Calculated properties

A Hf atom (bonded to 7 O at 2.01 to 2.37 Å; 4.6 Å from the defect's centre; 0.3 Å into the amorphous HfO2 from the interface) at interstitial H (charge +1; 1.3 Å into the amorphous HfO2 from the interface) in a stack of amorphous HfO₂ on an amorphous SiO₂ substrate was studied in PBEsol ΔSCF on HSE06 geometries (remark: atoms' shifts narrowly missed their lab check; one small model of the interface; includes a wider rearrangement of the stack; the frozen core made Hf's shifts 21% too large in test molecules), where its Hf 4f binding energy shift relative to the average inside the defect-free amorphous HfO₂ equals 0.93 eV, its initial-state component of the Hf 4f binding-energy shift, referenced to the average peak position inside the pristine a-HfO₂ equals 0.80 eV and its final-state contribution to the Hf 4f core-level shift relative to the mean line inside defect-free amorphous HfO₂ equals 0.13 eV.